| crystal | symmetry | case | observed | functional | result |
|---|---|---|---|---|---|
| Pt2Te3 | R-3c | neutral Pt vacancy, 30-atom cell | - | r²SCAN | electronic density of states near the Fermi level (within about 0.4 eV) 0.451 states/eV per atom |
| HfS₂ | No. 227 | - | HfS2 (P-3m1): band gap = 1.9 eV | HSE06@PBE | calculated band-gap energy 1.53 eV |
| In₄CuNi | No. 123 | (101) slab, 10.7 Å thick film | - | r²SCAN | work function 4.06 eV |
| Al₂Y₃ | No. 127 | neutral Al-on-Y antisite defect (6-fold site), 30-site supercell, μ_Y at the Y-rich limit | - | PBEsol | E_f 2.08 eV |